Computed values

According to DFT (r2SCAN), an isolated Tc solute atom in ScZr₆N₈ (Fm3̄m) has a Tc solution energy E_sol of 0.50 eV, a heat of solution of technetium at its solubility limit of 0.50 eV and a ΔV_rel(Tc) of -1.8 Å³.